Calculations on BaAcScZrO6 (P1, triclinic) with r2SCAN yield a volume of 14.3 Å^3/atom.
With optB86b-vdW, we obtain for Pb5As2 (R-3m, rhombohedral) a volume of 28.6 Å^3/atom.
Calculations on ThZr5Ge2O16 (P-42m, tetragonal) with r2SCAN yield a volume of 11.6 Å^3/atom.
Calculations on Ni3MnO4 (Cmmm, orthorhombic) with r2SCAN+U yield a volume of 9.6 Å^3/atom.